DFT results

Formula & System & Functional & Remark & ΔE$_{seg}$ (substitutional site in bulk RuAl → TiN fracture surface, < 0 if bound) [eV] \\
\hline
Cu_Ru substitutional defect at the coincidence-site interface of RuAl(110) and TiN(111) with N termination of TiN & one solute atom per 1.64 nm², with TiN strained 1.7% and -1.2% to fit a 13:21 surface-cell match at 11.3° rotation & r²SCAN & not checked against measurements; an idealized interface, with no sites tried inside the TiN; the host has moments that may be an artifact & 0.46 \\